At the a collision-limit estimate on ωB97M(2)//PBE0-D3(BJ) level, the gas-phase reaction P(SiH3)3 → P(SiH3)2 + SiH3 (remark: not checked against measurements) shows a log10 k_∞ (s⁻¹), upper bound, 200 °C of -15.9, a log10 k_∞ (s⁻¹), upper bound, 300 °C of -9.8 and a log10 k_∞ (s⁻¹), upper bound, 400 °C of -5.6.
According to a collision-limit estimate on ωB97M-V//PBE0-D3(BJ), the gas-phase reaction Li(dmap) → Li + dmap (dmap: 1-dimethylamino-2-propoxo) (remark: not checked against measurements) has a log10 k_∞ (s⁻¹), upper bound, 200 °C of -29.0, a log10 k_∞ (s⁻¹), upper bound, 300 °C of -20.9 and a log10 k_∞ (s⁻¹), upper bound, 400 °C of -15.3.
According to a collision-limit estimate on ωB97M-V//PBE0-D3(BJ), the gas-phase reaction BF → B + F (remark: not checked against measurements) has a log10 k_∞ (s⁻¹), upper bound, 200 °C of -68.3, a log10 k_∞ (s⁻¹), upper bound, 300 °C of -53.6 and a log10 k_∞ (s⁻¹), upper bound, 400 °C of -43.2.
At the a collision-limit estimate on CCSD(T)//PBE0-D3(BJ) level, the gas-phase reaction SbCl2(NEtMe) → SbCl2 + NEtMe (remark: not checked against measurements) shows a log10 k_∞ (s⁻¹), upper bound, 200 °C of -6.9, a log10 k_∞ (s⁻¹), upper bound, 300 °C of -2.3 and a log10 k_∞ (s⁻¹), upper bound, 400 °C of 1.0.
At the a collision-limit estimate on r2SCAN-D4//PBE0-D3(BJ) level, the gas-phase reaction Pd(MeCp)2 → Pd(MeCp) + MeCp (remark: not checked against measurements; a ground state's spin is unsure) shows a log10 k_∞ (s⁻¹), upper bound, 200 °C of -8.0, a log10 k_∞ (s⁻¹), upper bound, 300 °C of -3.1 and a log10 k_∞ (s⁻¹), upper bound, 400 °C of 0.4.
According to a collision-limit estimate on r2SCAN-D4//PBE0-D3(BJ), the gas-phase reaction AlMe2(SiMe3) → AlMe2 + SiMe3 (remark: not checked against measurements) has a log10 k_∞ (s⁻¹), upper bound, 200 °C of -11.1, a log10 k_∞ (s⁻¹), upper bound, 300 °C of -6.1 and a log10 k_∞ (s⁻¹), upper bound, 400 °C of -2.5.
At the a collision-limit estimate on PBE0-D3(BJ) level, the gas-phase reaction In(NH2)(NMe2)2 → In(NH2)(NMe2) + NMe2 (remark: not checked against measurements) shows a log10 k_∞ (s⁻¹), upper bound, 200 °C of -4.5, a log10 k_∞ (s⁻¹), upper bound, 300 °C of -0.4 and a log10 k_∞ (s⁻¹), upper bound, 400 °C of 2.6.
At the a collision-limit estimate on ωB97M-V//PBE0-D3(BJ) level, the gas-phase reaction TeMe(iBu) → TeMe + iBu (remark: not checked against measurements; spin-orbit coupling is treated only roughly) shows a log10 k_∞ (s⁻¹), upper bound, 200 °C of -4.3, a log10 k_∞ (s⁻¹), upper bound, 300 °C of -0.2 and a log10 k_∞ (s⁻¹), upper bound, 400 °C of 2.7.
At the a collision-limit estimate on ωB97M-V//PBE0-D3(BJ) level, the gas-phase reaction Ge(OMe)2 → Ge(OMe) + OMe (remark: not checked against measurements) shows a log10 k_∞ (s⁻¹), upper bound, 200 °C of -23.4, a log10 k_∞ (s⁻¹), upper bound, 300 °C of -16.1 and a log10 k_∞ (s⁻¹), upper bound, 400 °C of -11.0.
According to a collision-limit estimate on PBE0-D3(BJ), the gas-phase reaction [NbCl5]2 → 2 NbCl5 (remark: not checked against measurements; at the collision or kT/h limit) has a log10 k_∞ (s⁻¹), upper bound, 200 °C of 13.0 and a log10 k_∞ (s⁻¹), upper bound, 300 °C of 13.1.
According to a collision-limit estimate on PBE0-D3(BJ), the gas-phase reaction Ta(NEt)Br3 → Ta(NEt)Br2 + Br (remark: not checked against measurements) has a log10 k_∞ (s⁻¹), upper bound, 200 °C of -27.3, a log10 k_∞ (s⁻¹), upper bound, 300 °C of -19.5 and a log10 k_∞ (s⁻¹), upper bound, 400 °C of -14.0.
At the a collision-limit estimate on CCSD(T)//PBE0-D3(BJ) level, the gas-phase reaction Ta(tBu)F4 → TaF4 + tBu (remark: not checked against measurements) shows a log10 k_∞ (s⁻¹), upper bound, 200 °C of -8.8, a log10 k_∞ (s⁻¹), upper bound, 300 °C of -3.9 and a log10 k_∞ (s⁻¹), upper bound, 400 °C of -0.4.
According to a collision-limit estimate on r2SCAN-D4//PBE0-D3(BJ), the gas-phase reaction Si(tBu)(NMe2)3 → Si(NMe2)3 + tBu (remark: not checked against measurements) has a log10 k_∞ (s⁻¹), upper bound, 200 °C of -9.8, a log10 k_∞ (s⁻¹), upper bound, 300 °C of -4.5 and a log10 k_∞ (s⁻¹), upper bound, 400 °C of -0.7.
At the a collision-limit estimate on PBE0-D3(BJ) level, the gas-phase reaction In(NMe2)2(OiPr) → In(NMe2)2 + OiPr (remark: not checked against measurements) shows a log10 k_∞ (s⁻¹), upper bound, 200 °C of -11.4, a log10 k_∞ (s⁻¹), upper bound, 300 °C of -5.9 and a log10 k_∞ (s⁻¹), upper bound, 400 °C of -2.0.
At the a collision-limit estimate on ωB97M-V//PBE0-D3(BJ) level, the gas-phase reaction NH2Br → NHBr + H (remark: not checked against measurements) shows a log10 k_∞ (s⁻¹), upper bound, 200 °C of -26.6, a log10 k_∞ (s⁻¹), upper bound, 300 °C of -19.0 and a log10 k_∞ (s⁻¹), upper bound, 400 °C of -13.7.
At the a collision-limit estimate on ωB97M(2)//PBE0-D3(BJ) level, the gas-phase reaction NiCl2(NH2Me) → NiCl2 + MeNH2 (remark: not checked against measurements) shows a log10 k_∞ (s⁻¹), upper bound, 200 °C of 2.0, a log10 k_∞ (s⁻¹), upper bound, 300 °C of 4.6 and a log10 k_∞ (s⁻¹), upper bound, 400 °C of 6.4.